{"formula": "AlW2", "sg": "Fmmm, orthorhombic", "xc": "rev-vdW-DF2", "V/N [Å³/atom]": 15.6}
{"formula": "VCo2NiSi2", "sg": "Pmc21, orthorhombic", "case": "(001) biaxial strain, ε = +1.6%", "xc": "SevenNet-0 (machine-learned potential)", "V/N [Å³/atom]": 11.7}
{"formula": "AlB5N6", "sg": "P-62m, hexagonal", "case": "uniaxial strain ∥ [1-100]: -1.5%", "xc": "r2SCAN meta-GGA", "orientationally averaged effective hole mass (harmonic average) [m₀]": 1.091}
{"formula": "ordered Sn0.5Ge0.5", "sg": "P63mc, hexagonal", "xc": "r2SCAN meta-GGA", "V/N [Å³/atom]": 28.7}